Simulation summary

We ran transition-state theory on rev-vdW-DF2//r2SCAN+rVV10 on the ligand transfer F* + TiCl4 → Cl* + TiFCl3, which hands Cl to a top Sn atom (originally bonded to 6 F; already with 2 Cl in place of as many F) on (001) facet of SnF4 (1.65 nm² cell) (remark: r2SCAN+rVV10 missed its lab check on barriers; a higher saddle may lie on the way; a lower path may exist) and found that its log10 of the rate in s⁻¹ at which a free site reacts over the barrier with the gas at 1 Torr, 150 °C is -4.5, its log10 of the rate in s⁻¹ at which a free site reacts over the barrier with the gas at 1 Torr, 250 °C is -3.7, its log10 of the rate in s⁻¹ at which a free site reacts over the barrier with the gas at 1 Torr, 350 °C is -3.2, its log10 of the rate coefficient in s⁻¹ for crossing the activation barrier from the adsorbed state, 150 °C is 3.9, its log10 of the rate coefficient in s⁻¹ for crossing the activation barrier from the adsorbed state, 250 °C is 5.3 and its log10 of the rate coefficient in s⁻¹ for crossing the activation barrier from the adsorbed state, 350 °C is 6.2.

When the etch step (*Ge)2(*GeH)Ge(SH) + H2O(g) → (*Ge)(*GeH)Ge(OH)(SH) + *GeH (H2O breaking the Ge-Ge back bond) on SH,H-co-terminated Ge(100)-(2×1), one SH and one H per dimer, with same-side placement of every SH in the row (at a site where one Ge atom starts bonded to S at 2.26, Ge at 2.45, Ge at 2.46, Ge at 2.50 Å, 1.28 nm² cell) is calculated with transition-state theory on ωB97M-V//r2SCAN+rVV10 (remark: r2SCAN+rVV10 missed its lab check on barriers), the log10 of the rate in s⁻¹ at which a free site reacts over the barrier with the gas at 1 Torr, 25 °C is -22.1, the log10 of the rate in s⁻¹ at which a free site reacts over the barrier with the gas at 1 Torr, 250 °C is -11.8, the log10 of the rate in s⁻¹ at which a free site reacts over the barrier with the gas at 1 Torr, 600 °C is -6.3, the log10 of the rate coefficient in s⁻¹ for crossing the activation barrier from the adsorbed state, 25 °C is -18.2, the log10 of the rate coefficient in s⁻¹ for crossing the activation barrier from the adsorbed state, 250 °C is -5.3 and the log10 of the rate coefficient in s⁻¹ for crossing the activation barrier from the adsorbed state, 600 °C is 1.6.

When the etch step FNO(g) → F (held as an anion, near the surface but with no covalent bond to it) + NO (near the surface, with no covalent bond to it), with none of the surface's bonds parted, where the NO is held as a cation (the first reaction of FNO near the Si-Si back bond of (*Si)2(*SiCl)SiCl) on Si(100)-(2×1), with one Cl on each dimer atom (1.18 nm² cell) is calculated with transition-state theory on RPBE//r2SCAN+rVV10 (remark: r2SCAN+rVV10 missed its lab check on barriers; a lower path may exist; another bond may react more easily; the saddle may be that of another motion), the log base 10 of the number of barrier crossings per second per open site from the gas at 25 °C and 1 Torr is -9.6, the log base 10 of the number of barrier crossings per second per open site from the gas at 250 °C and 1 Torr is -4.7 and the log base 10 of the number of barrier crossings per second per open site from the gas at 600 °C and 1 Torr is -1.9.

We ran transition-state theory on HSE06-D3(BJ)//r2SCAN+rVV10 with a ωB97M-V cluster correction on the etch step H(g) → H (on the site's own Si), with the surface's Si-Ge parted (the first reaction of H• near the Si-Ge back bond of (*Ge)(*GeCl)(*Si)SiCl) on Si0.5Ge0.5(100)-(2×1) with its dimer atoms each bearing one Cl (1.22 nm² cell) (remark: r2SCAN+rVV10 missed its lab check on barriers; another bond may react more easily; one random arrangement of the alloy; semilocal DFT tends to lower or remove radicals' barriers; the saddle may be that of another motion) and found that its log10 of the rate in s⁻¹ at which a free site reacts over the barrier with the gas at 1 Torr, 25 °C is 4.1, its log10 of the rate in s⁻¹ at which a free site reacts over the barrier with the gas at 1 Torr, 250 °C is 4.7 and its log10 of the rate in s⁻¹ at which a free site reacts over the barrier with the gas at 1 Torr, 600 °C is 5.0.

We ran transition-state theory on RPBE//r2SCAN+rVV10 on the etch step SF6(g) → F (on 1 Hf) + SF5 (on 1 Hf and 1 O) (SF6 breaking its S-F bond) on uncovered amorphous HfO2 surface (1.19 nm² cell) (remark: not checked against measurements; a lower path may exist; one patch of a glass that a learned potential made) and found that its log10 of the rate in s⁻¹ at which a free site reacts over the barrier with the gas at 1 Torr, 25 °C is -13.1, its log10 of the rate in s⁻¹ at which a free site reacts over the barrier with the gas at 1 Torr, 250 °C is -5.8 and its log10 of the rate in s⁻¹ at which a free site reacts over the barrier with the gas at 1 Torr, 600 °C is -1.7.

When the reaction O-GaCl2* + H2O → O-GaCl(OH)* + HCl (co-reactant's ligand exchange; following O-H* + GaCl3 → O-GaCl2* + HCl; the grafted Ga is bonded to one O and two OH of the surface) on hydroxylated (010) surface of β-Ga2O3 with terminal and bridging OH densities of 5.8 and 5.8 nm⁻², respectively (1.37 nm² cell) is calculated with transition-state theory on RPBE//r2SCAN+rVV10 (remark: r2SCAN+rVV10 missed its lab check on barriers; the barrier may be largely the molecule's release from another site; the saddle may be that of another motion), the decadic logarithm of the rate per available site in 1/s, from the gas phase over the barrier, at 1 Torr and 100 °C is -10.6, the decadic logarithm of the rate per available site in 1/s, from the gas phase over the barrier, at 1 Torr and 200 °C is -8.1, the decadic logarithm of the rate per available site in 1/s, from the gas phase over the barrier, at 1 Torr and 300 °C is -6.5 and the decadic logarithm of the rate per available site in 1/s, from the gas phase over the barrier, at 1 Torr and 400 °C is -5.3.

When the reaction Si-O-H* + GaMe3 → Si-O-GaMe2* + CH4 (next cycle's ligand exchange; following O-H* + SiCl4 → O-SiCl3* + HCl and then O-SiCl3* + H2O → O-SiCl2(OH)* + HCl and then O-SiCl2(OH)* + H2O → O-SiCl(OH)2* + HCl and then O-SiCl(OH)2* + H2O → O-Si(OH)3* + HCl; the grafted Si is bonded to one O of the surface) on hydroxylated α-cristobalite SiO2(101) (single silanols, 4.9 OH/nm²) (1.63 nm² cell) is calculated with transition-state theory on HSE06-D3(BJ)//r2SCAN+rVV10 with a ωB97M-V cluster correction (remark: r2SCAN+rVV10 missed its lab check on barriers), the decadic logarithm of the rate of passage over the barrier (s⁻¹ per empty site) starting from gas at 1 Torr and 100 °C is 0.2, the decadic logarithm of the rate of passage over the barrier (s⁻¹ per empty site) starting from gas at 1 Torr and 200 °C is 0.3, the decadic logarithm of the rate of passage over the barrier (s⁻¹ per empty site) starting from gas at 1 Torr and 300 °C is 0.3, the decadic logarithm of the rate of passage over the barrier (s⁻¹ per empty site) starting from gas at 1 Torr and 400 °C is 0.4, the log10(kf/s⁻¹) at 100 °C starting from the adsorbed pre-reaction complex is 1.9 and the log10(kf/s⁻¹) at 200 °C starting from the adsorbed pre-reaction complex is 4.3.

We ran transition-state theory on HSE06-D3(BJ)//r2SCAN+rVV10 on the etch step (*N)2SiF2 + HF(g) → (*N)SiF3 + *NH (HF breaking the Si-N back bond; once the site has reacted with 1 HF) on NH2/NH-terminated β-Si3N4(10-10) (4.5 NH2/nm², 4.5 NH/nm²) (1.32 nm² cell) (remark: r2SCAN+rVV10 missed its lab check on barriers) and found that its log base 10 of the number of barrier crossings per second per open site from the gas at 250 °C and 1 Torr is -8.4, its log base 10 of the number of barrier crossings per second per open site from the gas at 600 °C and 1 Torr is -4.1, its log₁₀[k(25 °C)/s⁻¹] for reaction from the adsorbed complex is -20.8, its log₁₀[k(250 °C)/s⁻¹] for reaction from the adsorbed complex is -6.7 and its log₁₀[k(600 °C)/s⁻¹] for reaction from the adsorbed complex is 0.8.

We ran transition-state theory on RPBE//r2SCAN+rVV10 on the reaction OH* + H2O2 → OOH* + H2O (surface group's replacement) on amorphous InGaZnO4 surface with 6.9 OH groups per square nanometer (1.16 nm² cell) (remark: not checked against measurements; a higher saddle may lie on the way; one patch of a glass that a learned potential made) and found that its decadic logarithm of the rate of passage over the barrier (s⁻¹ per empty site) starting from gas at 1 Torr and 200 °C is -5.0, its decadic logarithm of the rate of passage over the barrier (s⁻¹ per empty site) starting from gas at 1 Torr and 300 °C is -4.3 and its decadic logarithm of the rate of passage over the barrier (s⁻¹ per empty site) starting from gas at 1 Torr and 400 °C is -3.8.

When the reaction AsH3(g) + CH3* → AsH2* + CH4(g) (exchange with a surface group; the molecule's H atom bonds to the surface group's C atom, and the rest of the molecule stays on the surface) at a surface Ga atom on GaAs (110) surface, otherwise clean (a neighbouring As bears H, 1.35 nm² cell) is calculated with transition-state theory on rev-vdW-DF2//r2SCAN+rVV10 (remark: not checked against measurements), the decadic logarithm of the rate per available site in 1/s, from the gas phase over the barrier, at 1 Torr and 400 °C is -2.1, the decadic logarithm of the rate per available site in 1/s, from the gas phase over the barrier, at 1 Torr and 550 °C is -1.4, the decadic logarithm of the rate per available site in 1/s, from the gas phase over the barrier, at 1 Torr and 700 °C is -0.8, the lg(k/s⁻¹), adsorbed state → TS, at 400 °C is 4.5, the lg(k/s⁻¹), adsorbed state → TS, at 550 °C is 5.8 and the lg(k/s⁻¹), adsorbed state → TS, at 700 °C is 6.7.

We ran transition-state theory on r2SCAN+rVV10 on the reaction AsH3(g) + CH3* → AsH2* + CH4(g) (exchange with a surface group; the molecule's H atom bonds to the surface group's C atom, and the rest of the molecule stays on the surface) at a surface Ga atom on otherwise clean (2×4)-reconstructed (001) surface of GaP with mixed dimers (a neighbouring P bears H, 2.36 nm² cell) (remark: not checked against measurements; the barrier may be largely the molecule's release from another site) and found that its decadic logarithm of the rate per available site in 1/s, from the gas phase over the barrier, at 1 Torr and 400 °C is -6.8, its decadic logarithm of the rate per available site in 1/s, from the gas phase over the barrier, at 1 Torr and 550 °C is -5.1, its decadic logarithm of the rate per available site in 1/s, from the gas phase over the barrier, at 1 Torr and 700 °C is -4.0, its lg(k/s⁻¹), adsorbed state → TS, at 400 °C is -0.6, its lg(k/s⁻¹), adsorbed state → TS, at 550 °C is 1.6 and its lg(k/s⁻¹), adsorbed state → TS, at 700 °C is 3.2.

We ran transition-state theory on ωB97M-V//r2SCAN+rVV10 on the reaction N2H4(g) + H* → N2H3* + H2(g) (exchange with a surface group; the molecule's H atom bonds to the surface group's H atom, and the rest of the molecule stays on the surface) at a surface Ga atom on H-covered GaN(0001) (H on three top atoms in four, 1.05 nm² cell) (remark: not checked against measurements) and found that its decadic logarithm of the rate per available site in 1/s, from the gas phase over the barrier, at 1 Torr and 700 °C is 2.9, its decadic logarithm of the rate per available site in 1/s, from the gas phase over the barrier, at 1 Torr and 900 °C is 2.7, its decadic logarithm of the rate per available site in 1/s, from the gas phase over the barrier, at 1 Torr and 1100 °C is 2.6, its base-10 logarithm of the rate constant (s⁻¹) at 700 °C, with an intermediate as the initial state is 3.7, its base-10 logarithm of the rate constant (s⁻¹) at 900 °C, with an intermediate as the initial state is 5.4 and its base-10 logarithm of the rate constant (s⁻¹) at 1100 °C, with an intermediate as the initial state is 6.6.

We ran transition-state theory on rev-vdW-DF2//r2SCAN+rVV10 on the etch step CH2F2(g) → CH2 (on 2 O) + 2 F (each on 1 Ti), with the surface's Ti-O and Ti-O parted (CH2F2 breaking its C-F bond) on bare anatase TiO2(001) (1.28 nm² cell) (remark: not checked against measurements; the surface is metastable, as it has a lower form) and found that its log10 of the rate in s⁻¹ at which a free site reacts over the barrier with the gas at 1 Torr, 25 °C is -3.2, its log10 of the rate in s⁻¹ at which a free site reacts over the barrier with the gas at 1 Torr, 250 °C is -1.5, its log10 of the rate in s⁻¹ at which a free site reacts over the barrier with the gas at 1 Torr, 600 °C is -0.4, its log10 of the rate coefficient in s⁻¹ for crossing the activation barrier from the adsorbed state, 25 °C is 1.4, its log10 of the rate coefficient in s⁻¹ for crossing the activation barrier from the adsorbed state, 250 °C is 6.1 and its log10 of the rate coefficient in s⁻¹ for crossing the activation barrier from the adsorbed state, 600 °C is 8.7.

We ran transition-state theory on HSE06-D3(BJ)//r2SCAN+rVV10 on the etch step CH3Cl(g) → CH3 (on 1 O) + Cl (on 1 Al), with the surface's O-Al and O-Al formed, and O-Al parted (CH3Cl breaking its C-Cl bond) on amorphous-phase Al2O3 with a clean, unfunctionalized surface (1.11 nm² cell) (remark: not checked against measurements; one patch of a glass that a learned potential made) and found that its log base 10 of the number of barrier crossings per second per open site from the gas at 250 °C and 1 Torr is -1.8, its log base 10 of the number of barrier crossings per second per open site from the gas at 600 °C and 1 Torr is -0.1, its log₁₀[k(25 °C)/s⁻¹] for reaction from the adsorbed complex is -7.0, its log₁₀[k(250 °C)/s⁻¹] for reaction from the adsorbed complex is 1.4 and its log₁₀[k(600 °C)/s⁻¹] for reaction from the adsorbed complex is 5.9.

When the ligand transfer F* + SiHCl(CH3)2 → Cl* + SiHF(CH3)2, which hands Cl to a top Cd atom (originally bonded to 7 F) on (111) facet of CdF2 (1.50 nm² cell) is calculated with transition-state theory on RPBE//r2SCAN+rVV10 (remark: r2SCAN+rVV10 missed its lab check on barriers; this method's largest rise lies between other states), the log10 of the rate in s⁻¹ at which a free site reacts over the barrier with the gas at 1 Torr, 150 °C is -9.8, the log10 of the rate in s⁻¹ at which a free site reacts over the barrier with the gas at 1 Torr, 250 °C is -7.8 and the log10 of the rate in s⁻¹ at which a free site reacts over the barrier with the gas at 1 Torr, 350 °C is -6.4.

When the etch step CHF3(g) → CHF2 (on 1 S) + F (on 1 Zn) (CHF3 breaking its C-F bond) on clean zb ZnS(110) slab (1.22 nm² cell) is calculated with transition-state theory on r2SCAN+rVV10 (remark: not checked against measurements), the log10 of the rate in s⁻¹ at which a free site reacts over the barrier with the gas at 1 Torr, 25 °C is -19.8, the log10 of the rate in s⁻¹ at which a free site reacts over the barrier with the gas at 1 Torr, 250 °C is -10.5, the log10 of the rate in s⁻¹ at which a free site reacts over the barrier with the gas at 1 Torr, 600 °C is -5.4, the log10 of the rate coefficient in s⁻¹ for crossing the activation barrier from the adsorbed state, 25 °C is -14.8, the log10 of the rate coefficient in s⁻¹ for crossing the activation barrier from the adsorbed state, 250 °C is -3.4 and the log10 of the rate coefficient in s⁻¹ for crossing the activation barrier from the adsorbed state, 600 °C is 2.7.

When the reaction Si2H6(g) → SiH3* + SiH3* (dissociative adsorption) at two atoms of one trimer (bare As and bare As) on (2×2) reconstruction of clean InAs(111)B (1.92 nm² cell) is calculated with transition-state theory on rev-vdW-DF2//r2SCAN+rVV10 (remark: r2SCAN+rVV10 missed its lab check on barriers), the decadic logarithm of the rate per available site in 1/s, from the gas phase over the barrier, at 1 Torr and 400 °C is -8.6, the decadic logarithm of the rate per available site in 1/s, from the gas phase over the barrier, at 1 Torr and 550 °C is -6.5, the decadic logarithm of the rate per available site in 1/s, from the gas phase over the barrier, at 1 Torr and 700 °C is -5.1, the lg(k/s⁻¹), adsorbed state → TS, at 400 °C is -0.8, the lg(k/s⁻¹), adsorbed state → TS, at 550 °C is 1.6 and the lg(k/s⁻¹), adsorbed state → TS, at 700 °C is 3.3.

We ran transition-state theory on HSE06-D3(BJ)//r2SCAN+rVV10 on the reaction SiH4(g) → SiH3* + H* (dissociative adsorption; SiH3 goes to the P atom and H to the In atom) at two bonded surface atoms (bare In and bare P) on clean (111)A surface of InP with 2×2 reconstruction (1.80 nm² cell) (remark: r2SCAN+rVV10 missed its lab check on barriers) and found that its decadic logarithm of the rate per available site in 1/s, from the gas phase over the barrier, at 1 Torr and 400 °C is -2.2, its decadic logarithm of the rate per available site in 1/s, from the gas phase over the barrier, at 1 Torr and 550 °C is -1.2, its decadic logarithm of the rate per available site in 1/s, from the gas phase over the barrier, at 1 Torr and 700 °C is -0.5, its lg(k/s⁻¹), adsorbed state → TS, at 400 °C is 4.4, its lg(k/s⁻¹), adsorbed state → TS, at 550 °C is 5.7 and its lg(k/s⁻¹), adsorbed state → TS, at 700 °C is 6.5.

We ran transition-state theory on rev-vdW-DF2//r2SCAN+rVV10 on the reaction O-ZnMe* + H2O → O-Zn(OH)* + CH4 (co-reactant's ligand exchange; following O-H* + ZnMe2 → O-ZnMe* + CH4; the grafted Zn is bonded to one O and one OH of the surface) on hydroxylated wurtzite ZnO(0001), with 5.6 bridging OH per nm² (1.08 nm² cell) (remark: r2SCAN+rVV10 missed its lab check on barriers; a lower path may exist; the barrier may be largely the molecule's release from another site; the polar slab has an unscreened field) and found that its decadic logarithm of the rate per available site in 1/s, from the gas phase over the barrier, at 1 Torr and 200 °C is -1.3, its decadic logarithm of the rate per available site in 1/s, from the gas phase over the barrier, at 1 Torr and 300 °C is -0.8, its decadic logarithm of the rate per available site in 1/s, from the gas phase over the barrier, at 1 Torr and 400 °C is -0.5, its lg(k/s⁻¹), adsorbed state → TS, at 100 °C is -3.9, its lg(k/s⁻¹), adsorbed state → TS, at 200 °C is -0.4 and its lg(k/s⁻¹), adsorbed state → TS, at 300 °C is 1.9.

We ran transition-state theory on rev-vdW-DF2//r2SCAN+rVV10 on the reaction NH3(g) + CH3* → NH2* + CH4(g) (exchange with a surface group; the molecule's H atom bonds to the surface group's C atom, and the rest of the molecule stays on the surface) at a surface Ga atom on GaN(10-10), otherwise clean, with a single Al in the closest top site of the same kind not bonded to the site (a neighbouring N bears H, 1.32 nm² cell) (remark: not checked against measurements) and found that its decadic logarithm of the rate per available site in 1/s, from the gas phase over the barrier, at 1 Torr and 700 °C is 4.0, its decadic logarithm of the rate per available site in 1/s, from the gas phase over the barrier, at 1 Torr and 900 °C is 3.7, its decadic logarithm of the rate per available site in 1/s, from the gas phase over the barrier, at 1 Torr and 1100 °C is 3.5, its lg(k/s⁻¹), adsorbed state → TS, at 700 °C is 6.2, its lg(k/s⁻¹), adsorbed state → TS, at 900 °C is 7.4 and its lg(k/s⁻¹), adsorbed state → TS, at 1100 °C is 8.3.

When the etch step (*N)(*O)2Si(NH2) + H2O(g) → (*O)2Si(NH2)(OH) + *NH (H2O breaking the Si-N back bond) on amorphous Si2N2O with surface concentrations [NH2] = 1.7 nm⁻², [OH] = 3.4 nm⁻² and [NH] = 3.4 nm⁻² (at the Si that starts bonded to O at 1.63, O at 1.64, N at 1.71 and N at 1.72 Å, whose 1.72 Å bond breaks, 1.18 nm² cell) is calculated with transition-state theory on RPBE//r2SCAN+rVV10 (remark: r2SCAN+rVV10 missed its lab check on barriers; a higher saddle may lie on the way; its edge-sharing tetrahedra may be unusually reactive; one patch of a glass that a learned potential made; one site of one small amorphous model; the surface is metastable, as it has a lower form), the log base 10 of the number of barrier crossings per second per open site from the gas at 250 °C and 1 Torr is -9.8, the log base 10 of the number of barrier crossings per second per open site from the gas at 600 °C and 1 Torr is -5.1, the log₁₀[k(25 °C)/s⁻¹] for reaction from the adsorbed complex is -11.1 and the log₁₀[k(250 °C)/s⁻¹] for reaction from the adsorbed complex is -1.0.

When the reaction AsH3(g) → AsH2* + H* (dissociative adsorption; AsH2 goes to the B atom and H to the Ge atom) at the two atoms of one dimer (bare Ge and bare B) on clean germanium (001) surface with a 2×1 reconstruction (2.56 nm² cell) is calculated with transition-state theory on rev-vdW-DF2//r2SCAN+rVV10 (remark: r2SCAN+rVV10 missed its lab check on barriers), the decadic logarithm of the rate per available site in 1/s, from the gas phase over the barrier, at 1 Torr and 300 °C is 3.1, the decadic logarithm of the rate per available site in 1/s, from the gas phase over the barrier, at 1 Torr and 400 °C is 3.0, the decadic logarithm of the rate per available site in 1/s, from the gas phase over the barrier, at 1 Torr and 500 °C is 2.9, the lg(k/s⁻¹), adsorbed state → TS, at 300 °C is 8.8, the lg(k/s⁻¹), adsorbed state → TS, at 400 °C is 9.4 and the lg(k/s⁻¹), adsorbed state → TS, at 500 °C is 9.9.

We ran transition-state theory on RPBE//r2SCAN+rVV10 on the etch step COF2(g) → COF (on 1 O) + F (on 1 W) (COF2 breaking its C-F bond) on m-WO3(001), clean surface (1.08 nm² cell) (remark: not checked against measurements) and found that its log10 of the rate in s⁻¹ at which a free site reacts over the barrier with the gas at 1 Torr, 25 °C is -23.2, its log10 of the rate in s⁻¹ at which a free site reacts over the barrier with the gas at 1 Torr, 250 °C is -13.1 and its log10 of the rate in s⁻¹ at which a free site reacts over the barrier with the gas at 1 Torr, 600 °C is -7.6.

When the reaction NH3(g) + H* → NH2* + H2(g) (exchange with a surface group; the two bonds swap partners) at a surface Si atom on 4H-SiC(11-20):H surface (1.07 nm² cell) is calculated with transition-state theory on rev-vdW-DF2//r2SCAN+rVV10 (remark: not checked against measurements), the decadic logarithm of the rate of passage over the barrier (s⁻¹ per empty site) starting from gas at 1 Torr and 1100 °C is -4.4, the decadic logarithm of the rate of passage over the barrier (s⁻¹ per empty site) starting from gas at 1 Torr and 1350 °C is -3.1 and the decadic logarithm of the rate of passage over the barrier (s⁻¹ per empty site) starting from gas at 1 Torr and 1600 °C is -2.2.

When the reaction Ni(CO)4 → Ni(CO)3* + CO* (dissociative adsorption) on bare Al(111) (1.10 nm² cell) is calculated with transition-state theory on rev-vdW-DF2//r2SCAN+rVV10 (remark: r2SCAN+rVV10 missed its lab check on barriers; the saddle may be that of another motion), the decadic logarithm of the rate per available site in 1/s, from the gas phase over the barrier, at 1 Torr and 200 °C is 4.1, the decadic logarithm of the rate per available site in 1/s, from the gas phase over the barrier, at 1 Torr and 300 °C is 3.5, the decadic logarithm of the rate per available site in 1/s, from the gas phase over the barrier, at 1 Torr and 400 °C is 3.1, the base-10 logarithm of the rate constant (s⁻¹) at 100 °C, with an intermediate as the initial state is 11.5, the base-10 logarithm of the rate constant (s⁻¹) at 200 °C, with an intermediate as the initial state is 11.9 and the base-10 logarithm of the rate constant (s⁻¹) at 300 °C, with an intermediate as the initial state is 12.1.

When the reaction H2 → H* + H* (dissociative adsorption) on clean (111) surface of Au (1.16 nm² cell) is calculated with transition-state theory on RPBE//r2SCAN+rVV10 (remark: r2SCAN+rVV10 missed its lab check on barriers), the decadic logarithm of the rate per available site in 1/s, from the gas phase over the barrier, at 1 Torr and 100 °C is -11.3, the decadic logarithm of the rate per available site in 1/s, from the gas phase over the barrier, at 1 Torr and 200 °C is -8.0, the decadic logarithm of the rate per available site in 1/s, from the gas phase over the barrier, at 1 Torr and 300 °C is -5.8 and the decadic logarithm of the rate per available site in 1/s, from the gas phase over the barrier, at 1 Torr and 400 °C is -4.3.

We ran transition-state theory on rev-vdW-DF2//r2SCAN+rVV10 on the reaction NH3(g) + CH3* → NH2* + CH4(g) (exchange with a surface group; the molecule's H atom bonds to the surface group's C atom, and the rest of the molecule stays on the surface) at a surface Ga atom on GaN(10-10), otherwise clean, with a single Si in the closest top site of the same kind not bonded to the site (a neighbouring N bears H, 1.32 nm² cell) (remark: not checked against measurements; a barrierless path may exist; its electronic state is in doubt) and found that its decadic logarithm of the rate per available site in 1/s, from the gas phase over the barrier, at 1 Torr and 1100 °C is 4.5, its lg(k/s⁻¹), adsorbed state → TS, at 700 °C is 8.3, its lg(k/s⁻¹), adsorbed state → TS, at 900 °C is 9.1 and its lg(k/s⁻¹), adsorbed state → TS, at 1100 °C is 9.8.

We ran transition-state theory on ωB97M-V//r2SCAN+rVV10 on the ligand transfer F* + SOCl2 → Cl* + SOFCl, which hands Cl to a top Zr atom (originally bonded to 6 F) on β-ZrF4(-111) surface (1.80 nm² cell) (remark: r2SCAN+rVV10 missed its lab check on barriers; the barrier may be largely the molecule's release from another site) and found that its log10 of the rate in s⁻¹ at which a free site reacts over the barrier with the gas at 1 Torr, 150 °C is -9.5, its log10 of the rate in s⁻¹ at which a free site reacts over the barrier with the gas at 1 Torr, 250 °C is -7.7, its log10 of the rate in s⁻¹ at which a free site reacts over the barrier with the gas at 1 Torr, 350 °C is -6.4, its log10 of the rate coefficient in s⁻¹ for crossing the activation barrier from the adsorbed state, 150 °C is -6.3, its log10 of the rate coefficient in s⁻¹ for crossing the activation barrier from the adsorbed state, 250 °C is -2.8 and its log10 of the rate coefficient in s⁻¹ for crossing the activation barrier from the adsorbed state, 350 °C is -0.4.

When the etch step CF4(g) → CF3 (near the surface, with no covalent bond to it) + F (on 1 Cu), with the surface's Cu-Cu and Cu-Cu formed (CF4 breaking its C-F bond) on uncovered Cu2O (111) crystal face (1.24 nm² cell) is calculated with transition-state theory on r2SCAN+rVV10 (remark: not checked against measurements; the surface is metastable, as it has a lower form), the log base 10 of the number of barrier crossings per second per open site from the gas at 25 °C and 1 Torr is -18.0, the log base 10 of the number of barrier crossings per second per open site from the gas at 250 °C and 1 Torr is -8.3, the log base 10 of the number of barrier crossings per second per open site from the gas at 600 °C and 1 Torr is -2.9, the log₁₀[k(25 °C)/s⁻¹] for reaction from the adsorbed complex is -12.3, the log₁₀[k(250 °C)/s⁻¹] for reaction from the adsorbed complex is -1.0 and the log₁₀[k(600 °C)/s⁻¹] for reaction from the adsorbed complex is 5.0.

We ran transition-state theory on RPBE//r2SCAN+rVV10 on the reaction AsH3(g) + CH3* → AsH2* + CH4(g) (exchange with a surface group; the molecule's H atom bonds to the surface group's C atom, and the rest of the molecule stays on the surface) at a surface Ga atom on GaSb (110) surface, otherwise clean (a neighbouring Sb bears H, 1.58 nm² cell) (remark: not checked against measurements) and found that its decadic logarithm of the rate per available site in 1/s, from the gas phase over the barrier, at 1 Torr and 400 °C is -7.1, its decadic logarithm of the rate per available site in 1/s, from the gas phase over the barrier, at 1 Torr and 550 °C is -5.4 and its decadic logarithm of the rate per available site in 1/s, from the gas phase over the barrier, at 1 Torr and 700 °C is -4.3.

We ran transition-state theory on HSE06-D3(BJ)//r2SCAN+rVV10 with a ωB97M-V cluster correction on the reaction SiH2Cl2(g) → SiH2Cl* + Cl* (dissociative adsorption; SiH2Cl goes to the P atom and Cl to the Ge atom) at the two atoms of one dimer (bare Ge and bare P) on 2×1-reconstructed Ge(001), otherwise H-terminated (2.56 nm² cell) (remark: r2SCAN+rVV10 missed its lab check on barriers) and found that its decadic logarithm of the rate per available site in 1/s, from the gas phase over the barrier, at 1 Torr and 300 °C is 0.3, its decadic logarithm of the rate per available site in 1/s, from the gas phase over the barrier, at 1 Torr and 400 °C is 0.5, its decadic logarithm of the rate per available site in 1/s, from the gas phase over the barrier, at 1 Torr and 500 °C is 0.6, its lg(k/s⁻¹), adsorbed state → TS, at 300 °C is 7.2, its lg(k/s⁻¹), adsorbed state → TS, at 400 °C is 7.9 and its lg(k/s⁻¹), adsorbed state → TS, at 500 °C is 8.4.